Computed values

Calculations on the recoil ejection of O from the surface of rearranged form of amorphous HfO2 with F (kick along the outward normal to the O atom, which has 2 O-Hf bonds to the surface and lies 2.49 Å below the highest atom, 1.19 nm² cell at 0 K, one trajectory after a recoil of 13.32 eV) with r2SCAN molecular dynamics (remark: a learned potential made the glass) yield an E$_{kin}$,⊥ of the O atom at 4.33 fs of 11.83 eV, an E$_{kin}$,⊥ of the O atom at 9.06 fs of 9.24 eV, an E$_{kin}$,⊥ of the O atom at 13.57 fs of 6.73 eV, an E$_{kin}$,⊥ of the O atom at 20.06 fs of 4.57 eV, an E$_{kin}$,⊥ of the O atom at 27.84 fs of 3.28 eV and an E$_{kin}$,⊥ of the O atom at 35.35 fs of 2.58 eV.
Calculations on the reaction Rh(EtCp)(chd)* + O* → Rh(cyclo[CH2CHCHCHCHCH])(EtCp)* + OH* on Rh(211) precovered with 7.9 O per nm² (1.78 nm² cell, chd: 1,3-cyclohexadiene) with optB88-vdW//rev-vdW-DF2 (remark: the same calculation in rev-vdW-DF2 missed its lab check on clean surfaces' barriers; the layer rearranges into a higher form than its reference, and a lower one may exist; an adsorbate's ring lies on the surface, and has nearly left its metal; the surface itself rearranges; the barrier may be too low, as DFT didn't follow the whole path) yield a transition-state energy relative to the separately adsorbed reactants of 0.52 eV.
Calculations on the reaction Zr* + 4 F* + 4 Sn(acac)2(g) → Zr vacancy + Zr(acac)4(g) + 4 SnF(acac)(g) at a top Zr atom (originally bonded to 6 F) on amorphous ZrF4 (1.39 nm² cell) with rev-vdW-DF2//r2SCAN+rVV10 (remark: r2SCAN+rVV10 missed its lab check on which materials etch; one site of one small amorphous model) yield an overall energy of reaction per atom etched of 1.78 eV.
With r2SCAN-D4//ωB97X-D3(BJ), we obtain for the product complex of the gas-phase protolysis Sc(Me-amd)3 + CH3OH → Sc(Me-amd)2(CH3O) + HMe-amd (singlet; HMe-amd: N,N'-dimethylacetamidine, Me-amd: N,N'-dimethylacetamidinate) (remark: not checked against measurements) a H$_{rel}$ (298 K, separated reactants as zero) of -92.9 kJ/mol.
With DD-r2SCAN, we obtain for a $\mathrm{V_{Ti}}$ center in antiferrodistortive STO (total magnetic moment 1 μB for q = -3 and 0 μB for q = -4) (remark: one charge is never the lowest (negative U); depends on the cell's size; may include a distortion of the host itself; from an extrapolated curve; such barriers missed their lab check, and real ones can be far lower) an activation barrier for capture of an electron at charge -3, Marcus model of 0.26 eV, a classical activation energy for hole capture at charge -4, from the CC diagram of 0.10 eV and a Marcus-theory energy barrier to hole capture, initial charge -4 of 0.11 eV.
With rev-vdW-DF2//r2SCAN+rVV10, we obtain for the etch step HF(g) → F (on 1 In) + H (on 1 O) (HF splitting its H-F bond, starting over In and O) on fluorinated (111) facet of bixbyite In$_{2}$O$_{3}$ carrying 10.1 F per square nanometre (cell area 1.78 nm²) (remark: not checked against measurements; the surface has many forms, and lower ones may exist) an adsorption energy of the reactant in the initial state, negative when bound of -0.94 eV and a reaction energy from the separated reactants to the product of -0.39 eV.
Calculations on the $\mathrm{S_{N}}$–$\mathrm{V_{Al}}$ center in 2H-aluminum nitride (total magnetic moment 3 μB for q = +1 and 2 μB for q = 0) with DD-r2SCAN (remark: the spin is unsure) yield a configuration coordinate displacement ΔQ for the +1/0 transition of 1.18 amu^½ Å and a largest atom displacement on changing charge state, +1/0 of 0.11 Å.
With rev-vdW-DF2, we obtain for the band of the antisymmetric deformation of CH3 bonded to Ru and Si (the lower in wavenumber of 2 such; 2 modes per cell) at the reacting site after the step SiHMe3 → SiMe3* + H* on uncovered (0001) face of ruthenium (simulation cell of 1.0 nm²) (remark: such values missed their lab check in r2SCAN+rVV10; the product may have lower forms) an intensity-weighted centroid of the harmonic frequencies of 1296 cm⁻¹.
Calculations on the elementary step SiH$_{3}$Cl* → SiH$_{2}$Cl* + H* on δ-phase Ni$_{2}$Si(100) in the b < a < c axis setting (Ni termination) with Si pre-adsorbed at 13.4 per nm² (A = 1.05 nm²) with RPBE//rev-vdW-DF2 (remark: not checked against measurements; the surface itself rearranges) yield an energy of reaction with all species adsorbed separately of -1.31 eV.
With HSE06 on r2SCAN+rVV10 geometries, we obtain for 2D Sn$_{2}$STe (SnS prototype), top Sn+S, bottom Sn+Te (geometry optimization started from a polar phase) (remark: not checked against measurements) an in-plane P_2D of 332 pC/m, a step in the planar-averaged electrostatic potential, upper vacuum minus lower of 0.079 V and a metal-ion effective charge averaged over its polar off-centering of 4.5 e.
Calculations on a Si vacancy decorated with 4 H atoms near the interface of Si$_{2}$N$_{2}$O on Si(001) (distance from interface 1 into the Si: 3.5 Å) with DFT-HSE06 (remark: one site in one model; a broken-symmetry spin state; not checked against measurements) yield a binding energy (positive if bound) relative to 4 separate atoms of interstitial H 8.4 Å into the Si (Fermi level at the VBM of Si) of 7.06 eV and a binding energy (positive if bound) relative to 4 separate atoms of interstitial H 8.4 Å into the Si (Fermi level at mid-gap of Si) of 9.38 eV.
Calculations on a substrate-free ZrO$_{2}$ film 6 cation layers thick, cut parallel to the (101) plane of the tetragonal P42/nmc crystal (hkl with respect to a = 3.6 Å, b = 3.6 Å, c = 5.2 Å, both faces with 2 adsorbed H$_{2}$O, 2 Gd on Zr sites and 1 O vacancy per 45 Å² supercell, dopants at the film centre) with r2SCAN on r2SCAN+rVV10 geometries (remark: not checked against measurements; sensitive to the arrangement of H) yield a vacuum-level step change abs(ΔE$_{vac}$(doped) − ΔE$_{vac}$(undoped)) of 0.38 eV.
Calculations on Y segregated at the Σ5 (310)[001] symmetric tilt grain boundary in bcc Mo (Mo substitutional site, 1.2 Å off the boundary plane, 1 solute/0.78 nm²) with DFT-r2SCAN (remark: this method missed its lab check) yield a segregation energy from substitutional solution in bulk molybdenum (negative when the solute is bound) of -0.62 eV.
With DFT-r2SCAN, we obtain for amorphous Ga$_{2}$O$_{3}$ with one added Rh atom (charge state 0, averaged over the lowest-energy site in each cell) (remark: this method missed its lab check; a learned potential made the glass; charge or spin leaves the guest in some cells) a nearest-neighbour distance from Rh of 1.96 Å.
With rev-vdW-DF2, we obtain for atomic F adsorbed on Al/Rh-terminated RhAl(110) precovered with 5.9 Al(CH$_{3}$) per nm² (A = 1.01 nm²) (remark: this method missed its lab check on clean surfaces; the surface itself rearranges) an adsorption energy E$_{ads}$ (negative = bound) of -5.17 eV and a ΔE$_{ads}$ relative to the clean surface (positive = weaker adsorption) of -0.45 eV.
With PW6B95-D3(BJ)//ωB97X-D3(BJ), we obtain for the gas-phase ligand exchange Sc(Me-amd)Cp2 + AlCl3 → Sc(Me-amd)CpCl + AlCpCl2 (Me-amd: N,N'-dimethylacetamidinate) (remark: not checked against measurements) an enthalpy of reaction at 298 K of 18.2 kJ/mol.
With optB86b-vdW, we obtain for a parallel bilayer of H-WTe2 on PtS2 in AbC AbA stacking (registry given bottom first, anions in caps, strained to a shared lattice constant a) (remark: not checked against measurements; sensitive to the choice of valence shells) an interlayer separation measured between the facing planes of atoms of 3.119 Å.
Calculations on the band of the O-H stretch of weakly hydrogen-bonded OH bonded to Si (one mode per cell) at the reacting site before the step O-H* + (O)2MoCl3* → (O)3MoCl2* + HCl (earlier: MoCl5 binds at O-H and loses Cl as HCl, then the grafted group loses Cl as HCl to another O-H) on a-SiO$_{2}$ with 4.1 surface OH sites per nm² (simulation cell of 1.5 nm²) with r2SCAN+rVV10 (remark: such values missed their lab check in r2SCAN+rVV10; one small patch, and a learned potential made the glass; noisy force constants) yield a band position (harmonic approximation) of 3775 cm⁻¹ and a harmonic frequency with H replaced by D of 2748 cm⁻¹.
Calculations on a $\mathrm{Rh_{Al}}$ center in AlAs$_{8}$Ga$_{7}$ (space group #216) (ordered phase of the alloy) with DD-RSH-CAM yield a d$_{NN}$(Rh–As) at q = +1 of 2.37 Å, an off-center distance of the Rh dopant, charge state +1 of 0.01 Å, a d$_{NN}$(Rh–As) at q = 0 of 2.35 Å, an off-center distance of the Rh dopant, charge state 0 of 0.12 Å, a d$_{NN}$(Rh–As) at q = -1 of 2.43 Å and an off-center distance of the Rh dopant, charge state -1 of 0.03 Å.
With HSE06-D3(BJ), we obtain for the band of the scissor of NH2 bonded to Si (2 modes per cell) at the reacting site before the step N-H* + SiMe3(NMe2) → N-SiMe3* + HNMe2 on β-phase Si$_{3}$N$_{4}$ (10$\bar{1}$0) surface with areal densities of 4.5 NH$_{2}$/nm² and 4.5 NH/nm² (simulation cell of 1.3 nm²) (remark: not checked against measurements) an out-of-plane IR intensity per cell of 42 km/mol.
With LAK on r2SCAN geometries, we obtain for an O atom (bonded to 3 In and 1 Zn; 3.96 Å from the defect) at an O vacancy (charge +2; the missing O was bonded to 4 In; nearest metals In at 1.7 Å, In at 2.5 Å, In at 2.7 Å, In at 2.7 Å and Zn at 3.5 Å) in a-In-Zn-O (cation ratio In:Zn = 1:1) (remark: such values missed their lab check; a learned potential made the glass; the structure isn't a minimum in HSE06) a C_Q (e²qQ/h) of ¹⁷O of -2.57 MHz.
Calculations on a $\mathrm{Ir_{i}}$ center in sapphire (aluminum oxide) (minimum-energy configuration at every charge state) with DFT-r2SCAN (remark: the same atoms are lower as another defect; not checked against measurements) yield a relaxation volume (charge state +3, electron reservoir at the VBM) of 20.4 Å³, a defect relaxation volume in charge state +3 at E$_{F}$ = E$_{CBM}$ of 44.3 Å³, a strain derivative of the defect formation energy, dE_f/dε, for biaxial tension in the (001) plane, q = +3, E$_{F}$ at the VBM of -46 meV/% and a ∂E$_{form}$/∂ε for [100] uniaxial loading with free lateral relaxation, tensile strain positive, charge +3, Fermi energy at the VBM of -16 meV/%.
With LAK on r2SCAN geometries, we obtain for an O atom (bonded to 3 In; 3.42 Å from the defect) at interstitial H (charge +1; as a hydroxyl; nearest metals Zn at 2.5 Å, In at 2.6 Å, In at 2.6 Å, In at 3.3 Å and Zn at 3.4 Å) in amorphous InGaZnO_x (In/Ga/Zn molar ratio 4/1/1) (remark: such values missed their lab check; a learned potential made the glass) a C_Q (e²qQ/h) of ¹⁷O of 3.46 MHz.
With r2SCAN+rVV10, we obtain for a shorted capacitor of polar (Pca21) ZrO2 (111) between Ru(0001) electrodes (6 cation planes thick, hcp Ru strained to fit the film, abrupt single-domain model, polarization counted from cubic fluorite, with 1/2 N added for each outermost cation at its top interface, polarized toward the top interface) (remark: not checked against measurements) a P$_{⊥}$ (E = 0, mid-film structure, vs. cubic fluorite) of 38.3 μC/cm2, a D-field in the middle of the film of 39.4 μC/cm2, an out-of-plane strain at the film center relative to bulk with the same in-plane lattice parameters of -0.2 % and an average out-of-plane polar off-centering of cations relative to anions in the bulk of 0.17 Å.